Relaxed structures from a DFT study of the solute Mo on the (110) surface of W (Im-3m); unreconstructed, with the step along [1-11], on the vicinal (5 4 -1) surface with terraces 11.6 Å wide, one Mo per 8.2 Å of step

They can include metastable forms, forms that only their symmetry keeps from distorting, and reference structures, such as a clean host or a free molecule. Many lattices were held, and may come from another functional.

A slab (1 Mo and 68 W atoms), relaxed in PBEsol with the first 33 atoms held:
69
Lattice="8.2008 0 0 0 11.8105 0 0 0 24.7" pbc="T T F"
W 0.911 7.592 5.492
W 3.645 7.592 5.492
W 6.378 7.592 5.492
W 1.822 10.123 5.979
W 4.556 10.123 5.979
W 7.29 10.123 5.979
W 0 0.844 6.466
W 2.734 0.844 6.466
W 5.467 0.844 6.466
W 0.911 3.374 6.954
W 3.645 3.374 6.954
W 6.378 3.374 6.954
W 1.822 5.905 7.441
W 4.556 5.905 7.441
W 7.29 5.905 7.441
W 0 8.436 7.928
W 2.734 8.436 7.928
W 5.467 8.436 7.928
W 0.911 10.967 8.415
W 3.645 10.967 8.415
W 6.378 10.967 8.415
W 1.822 1.687 8.902
W 4.556 1.687 8.902
W 7.29 1.687 8.902
W 0 4.218 9.389
W 2.734 4.218 9.389
W 5.467 4.218 9.389
W 0.911 6.749 9.876
W 3.645 6.749 9.876
W 6.378 6.749 9.876
W 1.822 9.28 10.363
W 4.556 9.28 10.363
W 7.29 9.28 10.363
W 0.001 11.809 10.847
W 2.735 11.809 10.844
W 5.469 11.809 10.845
W 0.902 2.537 11.319
W 3.635 2.538 11.318
W 6.369 2.537 11.318
W 1.789 5.082 11.844
W 4.522 5.083 11.844
W 7.256 5.083 11.844
W 2.7 7.598 12.328
W 5.434 7.599 12.328
W 8.168 7.597 12.327
W 0.904 10.12 12.801
W 3.638 10.12 12.797
W 6.372 10.121 12.797
W 1.823 0.836 13.275
W 4.557 0.837 13.274
W 7.291 0.835 13.279
W 2.718 3.373 13.756
W 5.452 3.373 13.757
W 8.185 3.373 13.756
W 0.888 5.926 14.307
W 3.625 5.925 14.308
W 6.357 5.927 14.307
W 1.836 8.446 14.668
W 4.57 8.453 14.673
W 7.302 8.451 14.667
W 2.724 10.977 15.158
W 5.452 10.987 15.16
Mo 8.189 10.98 15.173
W 0.936 1.657 15.618
W 3.67 1.655 15.621
W 6.402 1.665 15.618
W 1.873 4.121 16.028
W 4.605 4.125 16.029
W 7.343 4.125 16.028

A slab (1 Mo and 68 W atoms), relaxed in PBEsol with the first 33 atoms held:
69
Lattice="8.2008 0 0 0 11.8105 0 0 0 24.7" pbc="T T F"
W 0.911 7.592 5.492
W 3.645 7.592 5.492
W 6.378 7.592 5.492
W 1.822 10.123 5.979
W 4.556 10.123 5.979
W 7.29 10.123 5.979
W 0 0.844 6.466
W 2.734 0.844 6.466
W 5.467 0.844 6.466
W 0.911 3.374 6.954
W 3.645 3.374 6.954
W 6.378 3.374 6.954
W 1.822 5.905 7.441
W 4.556 5.905 7.441
W 7.29 5.905 7.441
W 0 8.436 7.928
W 2.734 8.436 7.928
W 5.467 8.436 7.928
W 0.911 10.967 8.415
W 3.645 10.967 8.415
W 6.378 10.967 8.415
W 1.822 1.687 8.902
W 4.556 1.687 8.902
W 7.29 1.687 8.902
W 0 4.218 9.389
W 2.734 4.218 9.389
W 5.467 4.218 9.389
W 0.911 6.749 9.876
W 3.645 6.749 9.876
W 6.378 6.749 9.876
W 1.822 9.28 10.363
W 4.556 9.28 10.363
W 7.29 9.28 10.363
W 0.002 0.001 10.843
W 2.735 0 10.843
W 5.468 0 10.843
W 0.902 2.54 11.318
W 3.636 2.54 11.317
W 6.369 2.54 11.317
W 1.789 5.085 11.845
W 4.523 5.084 11.844
W 7.257 5.084 11.845
W 2.699 7.598 12.327
W 5.434 7.599 12.328
W 8.167 7.598 12.329
W 0.903 10.121 12.796
W 3.637 10.121 12.796
W 6.371 10.122 12.796
W 1.824 0.838 13.274
W 4.558 0.838 13.273
W 7.292 0.839 13.273
W 2.718 3.376 13.753
W 5.453 3.376 13.756
W 8.186 3.376 13.758
Mo 0.894 5.928 14.306
W 3.628 5.928 14.305
W 6.361 5.929 14.308
W 1.825 8.451 14.668
W 4.562 8.453 14.671
W 7.292 8.459 14.669
W 2.719 10.981 15.163
W 5.452 10.985 15.164
W 8.188 10.983 15.163
W 0.946 1.659 15.621
W 3.677 1.659 15.619
W 6.411 1.658 15.62
W 1.873 4.127 16.017
W 4.608 4.125 16.027
W 7.334 4.118 16.03

A slab (1 Mo and 68 W atoms), relaxed in PBEsol with the first 33 atoms held:
69
Lattice="8.2008 0 0 0 11.8105 0 0 0 24.7" pbc="T T F"
W 0.911 7.592 5.492
W 3.645 7.592 5.492
W 6.378 7.592 5.492
W 1.822 10.123 5.979
W 4.556 10.123 5.979
W 7.29 10.123 5.979
W 0 0.844 6.466
W 2.734 0.844 6.466
W 5.467 0.844 6.466
W 0.911 3.374 6.954
W 3.645 3.374 6.954
W 6.378 3.374 6.954
W 1.822 5.905 7.441
W 4.556 5.905 7.441
W 7.29 5.905 7.441
W 0 8.436 7.928
W 2.734 8.436 7.928
W 5.467 8.436 7.928
W 0.911 10.967 8.415
W 3.645 10.967 8.415
W 6.378 10.967 8.415
W 1.822 1.687 8.902
W 4.556 1.687 8.902
W 7.29 1.687 8.902
W 0 4.218 9.389
W 2.734 4.218 9.389
W 5.467 4.218 9.389
W 0.911 6.749 9.876
W 3.645 6.749 9.876
W 6.378 6.749 9.876
W 1.822 9.28 10.363
W 4.556 9.28 10.363
W 7.29 9.28 10.363
W 0.002 -0.001 10.843
W 2.735 0 10.844
W 5.468 0 10.843
W 0.901 2.54 11.318
W 3.634 2.541 11.321
W 6.369 2.539 11.316
W 1.788 5.083 11.846
W 4.522 5.085 11.844
W 7.256 5.084 11.844
W 2.699 7.598 12.327
W 5.434 7.6 12.327
W 8.167 7.599 12.328
W 0.905 10.122 12.796
W 3.638 10.121 12.797
W 6.371 10.123 12.797
W 1.825 0.84 13.273
W 4.557 0.839 13.274
W 7.291 0.839 13.274
W 2.715 3.38 13.765
W 5.452 3.375 13.753
W 8.187 3.376 13.756
W 0.889 5.926 14.309
W 3.624 5.928 14.3
W 6.356 5.93 14.307
W 1.828 8.451 14.672
W 4.564 8.452 14.672
W 7.298 8.456 14.673
W 2.722 10.981 15.162
W 5.458 10.98 15.165
W 8.192 10.983 15.164
W 0.947 1.663 15.617
W 3.68 1.655 15.612
W 6.411 1.656 15.619
Mo 1.863 4.13 16.035
W 4.618 4.123 16.02
W 7.33 4.123 16.026

A slab (1 Mo and 69 W atoms), relaxed in PBEsol with the first 33 atoms held:
70
Lattice="8.2008 0 0 0 11.8105 0 0 0 24.7" pbc="T T F"
W 0.911 7.592 5.492
W 3.645 7.592 5.492
W 6.378 7.592 5.492
W 1.822 10.123 5.979
W 4.556 10.123 5.979
W 7.29 10.123 5.979
W 0 0.844 6.466
W 2.734 0.844 6.466
W 5.467 0.844 6.466
W 0.911 3.374 6.954
W 3.645 3.374 6.954
W 6.378 3.374 6.954
W 1.822 5.905 7.441
W 4.556 5.905 7.441
W 7.29 5.905 7.441
W 0 8.436 7.928
W 2.734 8.436 7.928
W 5.467 8.436 7.928
W 0.911 10.967 8.415
W 3.645 10.967 8.415
W 6.378 10.967 8.415
W 1.822 1.687 8.902
W 4.556 1.687 8.902
W 7.29 1.687 8.902
W 0 4.218 9.389
W 2.734 4.218 9.389
W 5.467 4.218 9.389
W 0.911 6.749 9.876
W 3.645 6.749 9.876
W 6.378 6.749 9.876
W 1.822 9.28 10.363
W 4.556 9.28 10.363
W 7.29 9.28 10.363
W 2.734 11.808 10.85
W 5.465 11.807 10.849
W 8.199 11.805 10.85
W 0.9 2.535 11.323
W 3.632 2.532 11.317
W 6.372 2.531 11.323
W 1.792 5.08 11.831
W 4.541 5.066 11.799
W 7.267 5.082 11.839
W 2.694 7.61 12.321
W 5.431 7.598 12.322
W 8.164 7.611 12.333
W 0.895 10.129 12.802
W 3.625 10.125 12.81
W 6.357 10.115 12.809
W 1.817 0.84 13.284
W 4.552 0.837 13.285
W 7.283 0.836 13.281
W 5.455 3.373 13.747
W 2.717 3.374 13.757
W 8.183 3.374 13.766
W 3.658 5.902 14.203
W 0.893 5.933 14.326
W 6.384 5.924 14.294
W 1.817 8.428 14.741
W 7.269 8.45 14.686
W 4.53 8.444 14.754
W 2.734 10.977 15.175
W 5.446 10.976 15.173
W 8.196 10.986 15.154
W 0.926 1.669 15.631
W 3.664 1.691 15.644
W 6.385 1.683 15.633
W 7.307 4.133 16.042
W 4.585 4.185 16.039
W 1.868 4.198 16.06
Mo 2.923 6.655 16.384

A slab (1 Mo and 69 W atoms), relaxed in PBEsol with the first 33 atoms held:
70
Lattice="8.2008 0 0 0 11.8105 0 0 0 24.7" pbc="T T F"
W 0.911 7.592 5.492
W 3.645 7.592 5.492
W 6.378 7.592 5.492
W 1.822 10.123 5.979
W 4.556 10.123 5.979
W 7.29 10.123 5.979
W 0 0.844 6.466
W 2.734 0.844 6.466
W 5.467 0.844 6.466
W 0.911 3.374 6.954
W 3.645 3.374 6.954
W 6.378 3.374 6.954
W 1.822 5.905 7.441
W 4.556 5.905 7.441
W 7.29 5.905 7.441
W 0 8.436 7.928
W 2.734 8.436 7.928
W 5.467 8.436 7.928
W 0.911 10.967 8.415
W 3.645 10.967 8.415
W 6.378 10.967 8.415
W 1.822 1.687 8.902
W 4.556 1.687 8.902
W 7.29 1.687 8.902
W 0 4.218 9.389
W 2.734 4.218 9.389
W 5.467 4.218 9.389
W 0.911 6.749 9.876
W 3.645 6.749 9.876
W 6.378 6.749 9.876
W 1.822 9.28 10.363
W 4.556 9.28 10.363
W 7.29 9.28 10.363
W -0.001 0.002 10.838
W 2.736 11.808 10.846
W 5.465 11.805 10.843
W 0.907 2.539 11.315
W 3.638 2.535 11.318
W 6.37 2.534 11.318
W 1.794 5.078 11.84
W 4.535 5.077 11.843
W 7.26 5.085 11.845
W 2.72 7.579 12.293
W 5.448 7.603 12.334
W 8.176 7.599 12.328
W 0.903 10.128 12.779
W 3.637 10.114 12.799
W 6.366 10.125 12.8
W 1.815 0.844 13.279
W 4.539 0.829 13.28
W 7.272 0.864 13.253
W 2.718 3.372 13.756
W 5.448 3.376 13.758
W 8.188 3.379 13.757
W 0.891 5.915 14.295
W 3.629 5.931 14.28
W 6.37 5.934 14.314
W 1.838 8.434 14.675
W 4.587 8.465 14.69
W 7.326 8.463 14.774
W 5.413 10.974 15.18
W 8.163 11.006 15.182
W 2.664 10.936 15.276
W 3.675 1.644 15.633
W 0.973 1.674 15.638
W 6.41 1.657 15.596
W 1.885 4.128 16.031
W 4.611 4.119 16.023
W 7.347 4.111 16.033
Mo 0.926 9.392 16.73
